In-doped 3C-SiC (F-43m) with 6.25% of the C sites substituted (3.0×10²¹ cm⁻³), neutral dopants in a periodic supercell, undoped r2SCAN lattice parameters, without SOC by LAK on r2SCAN geometries (remark: not checked against measurements; the valence band edge is ill-defined) -> calculated mean energy of the majority-spin In p level in the gap (above the valence band edge) 1.31 eV, calculated bottom of the majority-spin In p level in the gap (above the valence band edge) 0.86 eV, calculated top of the majority-spin In p level in the gap (above the valence band edge) 1.74 eV, filling of the majority-spin In p level in the gap 100 %, share on In of the majority-spin In p level in the gap 32 %